First-principles data

At the DFT-LDA level, W2CoIr3 (R-3m) (on the lattice of Nb2CoIr3) shows a magnetic moment of 0.20 Bohr magnetons per atom.

At the r2SCAN meta-GGA level, AlGeY (P21/m) shows a D(E) averaged from about 0.4 eV below to about 0.4 eV above EF of 0.278 states/eV per atom and an ω_max(Γ) of the simulation cell of 306.9 cm-1.

At the DFT (PBEsol) level, CsNaLiP (R3m) shows a min. optical phonon freq. at Γ (imag. as negative) of 64.74 cm-1.

At the HSE06+BSE level, HfMg2O6Ti (R3) shows a binding energy E_bind of the lowest momentum-direct exciton of 1.238 eV, an energy of the lowest optically active exciton of 4.453 eV and a real part of the complex refractive index at 589 nm with excitonic effects of 2.119.